Computed values

Formula; Space group; Case; expt.; Theory; Remark; Result
Au₂NaP₂Rb₃; Pm, #6; -; -; PET-MAD-S 1.6 (machine-learned potential); -; frequency of the lowest Γ-point optical mode (negative values denote imaginary frequencies) 36.92 cm^-1
face-centered cubic argon; -; at 1.5 gigapascals; Ar (solid, Fm-3m) at ambient pressure: electron mass = 0.45 m_e (from Wannier series of methyl iodide impurity, impurity absorption spectra); LDA; -; average electron effective mass 0.46 m0
dimagnesium titanate; Imma, #74; -2.4% biaxial strain parallel to (010), zero out-of-plane strain; -; PBEsol; -; average electron effective mass 1.63 m0
Cu2HgSnS2Se2; P1; -; -; PBEsol; -; calculated band gap 0.00 eV
Al3N2As; I-4m2; -1.5% biaxial strain in the (001) plane; -; r²SCAN+D4; -; DOS within ~0.2 eV of E_F 0.077 states/eV per atom
C₂₀H₁₇ClN₂O₄; P1, #1; -; -; MGGAC; doubtful; average electron effective mass 5.69 m0
F₆HgMgRb₂; Fm3̄m, #225; -; -; TPSSh; -; calculated band gap 4.33 eV
KNaZn3O4; Cm; -; -; HSE06; -; calculated band gap 2.83 eV